The (11-20) face of CuPt-ordered Ga0.5Al0.5As (space group #160) (film thickness 10.1 Å) was studied in PET-MAD-S 1.6 (machine-learned potential), where its surface energy equals 0.8 J m⁻². Within PBE, the (001) surface of rock-salt NbC (space group Fm-3m) (13.3 Å film) (remark: doubtful: it includes the strain energy of another functional's geometry) is found to have a surface energy of 1.2 J m⁻². Experimentally, NbC (Fm-3m) has a mean surface energy of 2.35 J/m². Within MEAM (force field), the (101) face of MnFe (space group #123) (film thickness 11.9 Å) is found to have a surface energy of 1.7 J m⁻². The (001) face of rocksalt magnesium oxide (film thickness 4.2 Å) was studied in PBE, where its surface energy equals 0.9 J m⁻². In experiments on the (001) surface of MgO (Fm-3m), the surface energy is 1.15 J/m² (single crystal, (001) face, 298 K, in air, cleavage). The (110) face of fcc silver (film thickness 8.6 Å) was studied in PET-OMat-S (machine-learned potential), where its surface energy equals 0.8 J m⁻². When Ag (Fm-3m) is measured, the mean surface energy is 1.12 J/m² (at the melting point). The (100) face of La2Ni2In (space group #127) (film thickness 3.8 Å) was studied in LDA (remark: doubtful: it includes the strain energy of another functional's geometry), where its surface energy equals 1.2 J m⁻². Within PET-OMat-S (machine-learned potential), the (110) surface of Pt2Mo-type VNi2 (space group Immm) (8.1 Å film) is found to have a surface energy of 2.3 J m⁻². Within MACE-MPA-0 (machine-learned potential), the (110) face of rutile germanium dioxide (space group #136) (film thickness 6.3 Å) is found to have a surface energy of 0.8 J m⁻². Within WC, the (110) face of PdAsSe (space group #198) (film thickness 12.9 Å) (remark: doubtful: it includes the strain energy of another functional's geometry) is found to have a surface energy of 0.9 J m⁻². The (010) face of CdBiO2Br (space group #11) (film thickness 8.4 Å) was studied in r2SCAN+D4 (remark: doubtful: it includes the strain energy of another functional's geometry), where its surface energy equals 0.6 J m⁻². Within PBEsol, the (100) face of WRuO4 (space group #65) (film thickness 10.1 Å) is found to have a surface energy of 1.7 J m⁻². The (11-20) face of CdPbSTe (space group #160) (film thickness 8.4 Å) was studied in PBEsol, where its surface energy equals 0.3 J m⁻². Within PBE, the (001) surface of HfTiO4 (space group C2/m) (6.5 Å film) is found to have a surface energy of 1.1 J m⁻². Within EAM (force field), the (111) face of copper (space group #225) (film thickness 12.6 Å) is found to have a surface energy of 1.5 J m⁻². As measured, Cu (Fm-3m) has a mean surface energy of 1.65 J/m² (solid-vapour). Within LAK, the (110) face of chalcopyrite silver indium selenide (space group #122) (film thickness 4.4 Å) (remark: doubtful: it includes the strain energy of another functional's geometry) is found to have a surface energy of 0.3 J m⁻². The (001) face of scheelite-type zirconium germanate (film thickness 13.2 Å) was studied in PBEsol, where its surface energy equals 1.1 J m⁻². Within MS2, the (110) face of zincblende aluminum phosphide (space group #216) (film thickness 7.8 Å) (remark: doubtful: it includes the strain energy of another functional's geometry) is found to have a surface energy of 1.1 J m⁻². Within PET-OMAD-S (machine-learned potential), the (0001) face of beta-molybdenum disilicide (space group #180) (film thickness 6.6 Å) is found to have a surface energy of 2.0 J m⁻². The (001) face of Cu2As (space group #129) (film thickness 17.8 Å) was studied in PBEsol (remark: doubtful: it includes the strain energy of another functional's geometry), where its surface energy equals 0.9 J m⁻². The (110) face of beryllium telluride (space group #216) (film thickness 17.8 Å) was studied in revPBE, where its surface energy equals 0.4 J m⁻². Within r2SCAN, the (001) face of B1 silver bromide (film thickness 8.8 Å) (remark: doubtful: it includes the strain energy of another functional's geometry) is found to have a surface energy of 0.2 J m⁻². The (11-20) face of Bh CoPt (space group #187) (film thickness 8.0 Å) was studied in PET-OMat-S (machine-learned potential), where its surface energy equals 2.2 J m⁻². Within optB86b-vdW, the (100) face of SrPd2As2 (space group #129) (film thickness 6.7 Å) (remark: doubtful: it includes the strain energy of another functional's geometry) is found to have a surface energy of 1.0 J m⁻². Within PBEsol, the (11-20) face of WC-type molybdenum monocarbide (film thickness 4.4 Å) (remark: doubtful: it includes the strain energy of another functional's geometry) is found to have a surface energy of 3.8 J m⁻². The (110) face of ordered W0.5Mo0.5Si2 (space group #67) (film thickness 3.9 Å) was studied in PBE (remark: doubtful: it includes the strain energy of another functional's geometry), where its surface energy equals 2.5 J m⁻². The (10-10) face of CoPd (space group #164) (film thickness 4.5 Å) was studied in vdW-DF2 (remark: doubtful: it includes the strain energy of another functional's geometry), where its surface energy equals 1.2 J m⁻². The (11-20) face of CdHgZnS3 (space group #156) (film thickness 6.1 Å) was studied in PET-MAD-S 1.6 (machine-learned potential), where its surface energy equals 0.4 J m⁻². The (11-20) surface of FePd (space group R-3m) (6.7 Å film) was studied in PBEsol, where its surface energy equals 2.1 J m⁻². Within PET-OMAD-S (machine-learned potential), the (001) face of potassium thioantimonate (space group #217) (film thickness 11.5 Å) is found to have a surface energy of 0.2 J m⁻². Within PBEsol+D3(BJ), the (10-10) surface of wurtzite CdSe (space group P63mc) (18.6 Å film) (remark: doubtful: it includes the strain energy of another functional's geometry) is found to have a surface energy of 0.5 J m⁻². The (11-20) surface of InAl4P5 (space group R3m) (5.9 Å film) was studied in PET-OMat-S (machine-learned potential), where its surface energy equals 0.8 J m⁻². Within PET-OMat-S (machine-learned potential), the (001) face of Co2Si-type dinickel germanide (film thickness 14.5 Å) is found to have a surface energy of 1.6 J m⁻².